Calculated properties

## amorphous gallium zinc oxide with an atomic Ga:Zn ratio of 1:5, Zn atom (bonded to 3 O and 1 H; to 4 O without the defect; 1.77 Å from the defect) at an O vacancy holding two H (charge +2; as one H on metal and a hydroxyl; the missing O was bonded to 4 Zn; nearest metals Zn at 2.1 Å, Zn at 2.2 Å, Zn at 2.3 Å, Zn at 2.8 Å and Zn at 3.7 Å)
r2SCAN results
remark: not checked against measurements; a learned potential made the glass; without the cell's charged background, about 0.2 eV higher per unit of positive charge; with the core hole its sign may differ
initial-state Zn 1s binding-energy shift (relative to its element's mean in the defect-free film): 1.05 eV
initial-state Zn 1s binding-energy shift (relative to the same atom without the defect): 0.82 eV

## a-InGaZnO (In:Ga:Zn = 5:1:6), O atom (of a hydroxyl; neighbours Zn at 2.01 Å (which has 4 O), In at 2.17 Å (5 O), Zn at 2.32 Å (5 O); H at 0.990 Å; 0.99 Å from the defect) at interstitial H (charge +1; as a hydroxyl; nearest metals Zn at 2.4 Å, Zn at 2.4 Å, In at 2.5 Å, Zn at 2.8 Å and In at 2.9 Å)
LAK ΔSCF on r2SCAN geometries results
remark: a learned potential made the glass; without the cell's charged background, about 0.2 eV higher per unit of positive charge
core-level O 1s binding-energy shift (relative to its element's mean in the defect-free film): 1.32 eV

## a-InGaZnO (In:Ga:Zn = 4:1:1), In atom (bonded to 6 O; 3.64 Å from the defect) at an O vacancy holding two H (charge +2; as one H on metal and a hydroxyl; the missing O was bonded to 3 In and 1 Zn; nearest metals Zn at 1.9 Å, In at 2.1 Å, In at 2.2 Å, In at 2.4 Å and In at 3.6 Å)
r2SCAN results
remark: such values missed their lab check, which had only other elements; a learned potential made the glass
quadrupole coupling C_Q of ¹¹⁵In: 99 MHz
field-gradient asymmetry η: 0.87

## adsorbed O2 on Rh(111) (cyclopentadienyl precoverage 1.9 nm⁻²), 1.57 nm² cell
rev-vdW-DF2 results
net Bader charge on the adsorbate: -0.85 e
work function change on adsorption: 0.16 eV
highest harmonic wavenumber of the adsorbate: 648 cm-1

## the reaction Pt(CO)* → Pt* + CO* on Si-terminated PtSi(011) (axes b < a < c)
harmonic transition-state theory on RPBE//rev-vdW-DF2 results
log10 of the forward rate constant in s⁻¹ (200 °C): -6.7
log10 of the forward rate constant in s⁻¹ (300 °C): -3.4
log10 of the forward rate constant in s⁻¹ (400 °C): -1.0
log10 of the backward rate constant in s⁻¹ (300 °C, per site at unit coverages): 11.6

## Al-doped SrTiO3 perovskite with 1 Al on Ti sites and 1 interstitial hydrogen per 4 f.u., lowest arrangement found, stress-free, space group P1, pseudocubic axes a ≤ b ≤ c
LDA results
remark: the same calculation in PBEsol on the r2SCAN+rVV10 structure missed its lab check
optical permittivity along a: 5.27
optical permittivity along b: 5.49
optical permittivity along c: 5.25

## O vacancy holding one H in amorphous Ga-Zn oxide (Ga:Zn = 2:1), mean over sites
HSE06 (relaxed in HSE06) results
remark: a learned potential made the glass; not checked against measurements; the RPA puts such levels lower in energy; some of its traps are shallow in r2SCAN, and may ionise in a larger cell
transition level below conduction band (+1/-1): -0.19 eV
transition level below conduction band (+1/-1, after any downhill hop at each charge): -0.25 eV

## hydroxylated wurtzite ZnO(10-10), with 3.0 terminal OH, 3.0 bridging OH and 3.0 H2O per nm², surface O atom (bonded to H and Zn; accepting 2 H bonds from O; level with the surface's top heavy atom; one of 4 alike)
HSE06 ΔSCF on r2SCAN+rVV10 geometries results
core-level O 1s binding energy (from the vacuum level, calibrated to one measured line): 536.17 eV
core-level O 1s binding-energy shift (relative to the substrate's own line): 1.22 eV

## tetragonal P42/nmc Hf0.5Zr0.5O2 co-doped with Ta on 6.25% of cation sites and N on 3.12% of anion sites, stress-free, one quasi-random Hf15Zr15Ta2O62N2 cell
HSE06 on r2SCAN+rVV10 geometries results
remark: not checked against measurements
computed band gap (counting any defect levels): 5.3 eV

## alpha-Al2O3, Pt_i, in its lowest form at each charge
HSE06 results
remark: not checked against measurements
relaxation volume (charge +2, Fermi level at the valence band top): 20.8 Å³
relaxation volume (charge +2, Fermi level at the conduction band bottom): 37.2 Å³
slope of the formation energy with tensile biaxial strain in the (001) plane (charge +2, Fermi level at the valence band top): -242 meV/%
slope of the formation energy with tensile strain under uniaxial stress along [100] (charge +2, Fermi level at the valence band top, minimum over orientations): -144 meV/%
slope of the formation energy with tensile strain under uniaxial stress along [100] (charge +2, Fermi level at the valence band top, maximum over orientations): -43 meV/%

## intralayer interstitial Mn in free-standing monolayer WSe2 (2H phase)
dielectric-dependent range-separated hybrid r2SCAN results
remark: the same atoms are lower as another defect; such values missed their lab check
transition level above valence band (+1/0): 0.88 eV
transition level below conduction band (+1/0): 1.69 eV
transition level relative to the vacuum level (+1/0): -4.88 eV
transition level above valence band (0/-1): 2.02 eV
transition level below conduction band (0/-1): 0.55 eV
transition level relative to the vacuum level (0/-1): -3.74 eV

## tetragonal BaTiO3 in P4mm, C_Ba
HSE06 results
remark: the perfect host is probably unstable at 0 K
distance from the C atom to its nearest neighbour, O (charge +2): 1.27 Å
displacement of the C atom from the lattice site (charge +2): 1.71 Å
distance from the C atom to its nearest neighbour, O (charge 0): 1.35 Å
displacement of the C atom from the lattice site (charge 0): 1.32 Å

## gas-phase fragmentation of precursor ion Ru(CO)2(NH3)⁺ to product ion Ru(CO)(NH3)⁺ and neutral CO
ωB97M-V//ωB97X-D3(BJ) results
remark: not checked against measurements; unsure, as CCSD(T) disagrees; a ground state's spin is unsure
dissociation energy at 0 K: 1.82 eV

## isolated system of one neutral titanium atom and one neutral gold atom, lowest electronic state found, relative to the separate atoms
scalar-relativistic MP2 results
remark: not checked against measurements
interaction energy (1.6 Å apart): 8.768 eV
interaction energy (1.8 Å apart): 2.206 eV
interaction energy (2 Å apart): -0.721 eV
interaction energy (2.2 Å apart): -2.089 eV

## reaction Ta(N(CH3)2)N* + H* → TaN* + HN(CH3)2* on N-terminated ε-TaN(10-11)
optB88-vdW//rev-vdW-DF2 results
remark: the same calculation in rev-vdW-DF2 missed its lab check; the saddle is only one stage's, and another may be higher; a lower path, on which other bonds change too, may exist; DFT didn't follow the whole path
activation barrier from the separately adsorbed reactants: 2.50 eV

## diamond cubic Si in Fd-3m, S on Si's site next to interstitial C, charge +1, spin 1/2, about Cs symmetry, nucleus: Si with 1 C at 1.89 Å and 3 Si at 2.34 to 2.43 Å, 1.89 Å from the atom with the most spin
HSE06 results
remark: the isotropic part lacks core polarization
principal ²⁹Si hyperfine value (smallest in size): 31.8 MHz
principal ²⁹Si hyperfine value (middle in size): 32.9 MHz
principal ²⁹Si hyperfine value (largest in size): 35.3 MHz

## Si3N4 in P63/m, β-Si3N4-type structure, in compression along [0001], other stresses relaxed
r2SCAN results
remark: past the first instability in r2SCAN
transverse strain (perpendicular to the load and to [2-1-10], at 12% compressive strain): 2.0 %
transverse strain (perpendicular to the load and to [2-1-10], at 14% compressive strain): 2.3 %
transverse strain (perpendicular to the load and to [2-1-10], at 16% compressive strain): 2.6 %
transverse strain (perpendicular to the load and to [2-1-10], at 18% compressive strain): 2.9 %
transverse strain (perpendicular to the load and to [2-1-10], at 20% compressive strain): 3.0 %
transverse strain (perpendicular to the load and to [2-1-10], at 22% compressive strain): 3.4 %

## reaction Ru(cod)(CO)3* → Ru(cod)(CO)2* + CO* on Ru(0001), cod: 1,5-cyclooctadiene
optB88-vdW//rev-vdW-DF2 results
remark: this method puts whole depositions too far uphill; a ligand is bound by another atom than usual
reaction energy (each species adsorbed separately): -0.45 eV

## the gas-phase reaction MoCl5 + Si(CH3)(OSiH3)3 → Mo(CH3)Cl4 + SiCl(OSiH3)3, second reactant: a molecular model of a methyl; surface modeled: a low-k organosilicate
transition-state theory with Eckart tunneling on r2SCAN-D4//ωB97X-D3(BJ) results
remark: not checked against measurements
log10 of the rate constant in cm³ molecule⁻¹ s⁻¹ (100 °C, high-pressure limit): -39.0
log10 of the rate constant in cm³ molecule⁻¹ s⁻¹ (200 °C, high-pressure limit): -34.3
log10 of the rate constant in cm³ molecule⁻¹ s⁻¹ (300 °C, high-pressure limit): -31.3
log10 of the rate constant in cm³ molecule⁻¹ s⁻¹ (400 °C, high-pressure limit): -29.1

## self-trapped holes (a peroxide at charge +2) in amorphous In-Ga-Zn oxide (In:Ga:Zn = 2:1:1), mean over sites at the top of the valence band, Fermi level at the conduction band minimum, against the perfect film
HSE06 (relaxed in HSE06) results
remark: a learned potential made the glass; not checked against measurements, and a related check on crystals missed
formation energy (charge +2): 2.82 eV
formation energy (charge +1): 1.74 eV

## low quartz (SiO2), (V_O–Ge_Si) defect complex, charge -1, spin 1/2, about C1 symmetry, nucleus: O with 2 Si at 1.60 to 1.64 Å, 3.71 Å from the atom with the most spin
DD-PBE0 on HSE06 geometries results
remark: a lower, rearranged state exists
isotropic ¹⁷O hyperfine coupling a: -64.7 MHz
axial ¹⁷O hyperfine coupling b (A∥ = a + 2b): -9.43 MHz
quadrupole coupling eQVzz/h of ¹⁷O: -4.81 MHz
net spin on the atom (in its Voronoi cell): 0.061 electrons

## reaction Ir(C2H4)2(Cp)* + O* → Ir(cyclo[CCHCHCHCH])(C2H4)2* + OH* on Ir(111)
harmonic transition-state theory on optB88-vdW//rev-vdW-DF2 results
remark: the same calculation in rev-vdW-DF2 missed its lab check on barriers; a lower path, on which other bonds change too, may exist
log10 of the forward rate constant in s⁻¹ (200 °C, per site at unit coverages): 6.5
log10 of the forward rate constant in s⁻¹ (300 °C, per site at unit coverages): 7.6
log10 of the forward rate constant in s⁻¹ (400 °C, per site at unit coverages): 8.4
log10 of the backward rate constant in s⁻¹ (300 °C, per site at unit coverages): -11.7

## w-Al0.75Sc0.25N:Ga with Ga at 50% of cation sites, stress-free, one quasi-random Ga24Sc12Al12N48 cell, uniform polarization reversal through the layered hexagonal structure
HSE06 on r2SCAN+rVV10 geometries results
remark: not checked against measurements
switching barrier: 240.1 meV per formula unit

## gaseous TaF3(OH)⁻, singlet, anion of: trifluoro(hydroxo)tantalum
ωB97X-D3(BJ) results
Hirshfeld charge on the Ta atom: 0.21 e
least positive Hirshfeld charge on one F atom: -0.32 e
most positive Hirshfeld charge on one F atom: -0.30 e
Hirshfeld charge on the hydroxo ligand: -0.27 e

## hydroxylated bixbyite In2O3(111), with 3.4 bridging OH per nm², band of the bend of OH bonded to three In (the higher in wavenumber of 2 such; one mode per cell) at the reacting site before the step O-H* + MoO2Cl2 → O-MoO2Cl* + HCl, 1.8 nm² cell
PBEsol results
remark: not checked against measurements
infrared intensity (per cell, field normal to the surface): 1.0 km/mol

## underdense amorphous InGaZnO4 of density 5.24 g/cm³, Zn atom (bonded to 4 O; 2.57 Å from the defect) at interstitial H (charge +1; as a hydroxyl; nearest metals Zn at 2.6 Å, Zn at 2.6 Å, In at 2.8 Å, In at 2.9 Å and Ga at 3.2 Å)
HSE06 on r2SCAN geometries results
remark: such values missed their lab check; a learned potential made the glass
quadrupole coupling C_Q of ⁶⁷Zn: 18.6 MHz

## the gas-phase dissociative electron attachment e⁻ + PMe2(iPr) → PMe(iPr) + CH3⁻
PBE0-D3(BJ)//ωB97X-D3(BJ) results
remark: not checked against measurements
thermochemical threshold energy at 0 K: 3.12 eV

## monoclinic HfO2 in P21/c, C on O's site, on the O site with 3 Hf neighbours at a mean 2.08 Å, net spin 0 μB at charge +4 and 1 μB at charge +3, in a metastable form at charge +4
HISS results
remark: it has rearranged away from the named sites; the host also self-traps holes; such values missed their lab check
emission width at 0 K (hole capture at charge +3): 0.58 eV

## interstitial carbon at the asymmetric Σ27 grain boundary (1 -4 1)/(-11 -4 5) in body-centred cubic molybdenum (35.4° misorientation), site ranked 14 of 67 from the most stable by a learned potential, 0.79 solute atoms per nm²
r2SCAN + Landauer transport results
remark: this method missed its lab check on pure metals' clean boundaries
specific resistance added to the clean boundary's: 0.015 fΩ m²
specific resistance: 0.960 fΩ m²
mean electron reflection probability (incident from the (1 -4 1) grain): 54.3 %
mean electron reflection probability (incident from the (-11 -4 5) grain): 53.6 %
Landauer conductance per area: 0.5618 ×10¹⁵ S/m²

## w-ZnO:Ca with Ca at 33.3% of cation sites, stress-free, one quasi-random Zn32Ca16O48 cell, single domain
r2SCAN results
remark: not checked against measurements
piezoelectric constant e33: 1.84 C/m²
piezoelectric constant e31: -0.65 C/m²
piezoelectric constant e15: -0.40 C/m²
piezoelectric constant e31,f of a clamped film: -2.14 C/m²

## amorphous TiO2 with 4.1 OH per nm², inhibitor layer of trimethoxy(propyl)silane (bound by Si(nPr)(OMe)3 + H* → SiC5H13O2* + CH4O), 1.46 nm² cell
ωB97M-V//r2SCAN+rVV10 results
remark: r2SCAN+rVV10 missed its lab check on layers' densities and losses; one patch of a glass that a learned potential made; sensitive to the site
reaction energy per added molecule (from 0 to 0.7 per nm²): -1.32 eV
reaction energy per added molecule (from 0.7 to 1.4 per nm²): -1.06 eV
reaction energy per added molecule (from 1.4 to 2 per nm²): -0.72 eV
reaction energy per added molecule (from 2 to 2.7 per nm²): -0.34 eV

## H_i in a-In-Zn-O (In:Zn = 2:1), 168-atom sample no. 7, Fermi level at the conduction band minimum, against ½H2
HISS results
remark: a learned potential made the glass; the activation energy is too high, to judge by measurements; the highest saddle's energy is only estimated
lowest formation energy plus long-range migration barrier (charge +1): 0.25 eV